First-principles data

Task: estimate the r2SCAN+rVV10 result for the Mössbauer signal from 121Sb nuclei in ZnLa2Sb (space group No. 38).
Answer: Sb isomer shift relative to InSb 1.34 mm/s, quadrupole coupling eQV_zz at the Sb site 3.54 mm/s, antimony electric field gradient (V_zz) -8.08 ×10²¹ V/m² and electric field gradient asymmetry η at the antimony nucleus 0.20

Task: estimate the r²SCAN result for the Mössbauer signal from 121Sb nuclei in Pt5LaSb (space group No. 148).
Answer: Sb isomer shift relative to InSb 0.81 mm/s, quadrupole coupling eQV_zz at the Sb site 11.18 mm/s, antimony electric field gradient (V_zz) -25.5 ×10²¹ V/m² and electric field gradient asymmetry η at the antimony nucleus 0.00

Q: What does r²SCAN give for the Mössbauer signal from 121Sb nuclei in half-Heusler NiTmSb?
A: The Sb isomer shift relative to InSb is 2.35 mm/s and the quadrupole coupling eQV_zz at the Sb site is 0.00 mm/s.

Q: What does r2SCAN+rVV10 give for the 121Sb Mössbauer spectrum of C13H11Cl2N2Sb (space group P21/m)?
A: The Sb isomer shift relative to InSb is -5.55 mm/s, the quadrupole coupling eQV_zz at the Sb site is 31.16 mm/s, the antimony electric field gradient (V_zz) is -71.1 ×10²¹ V/m² and the electric field gradient asymmetry η at the antimony nucleus is 0.04.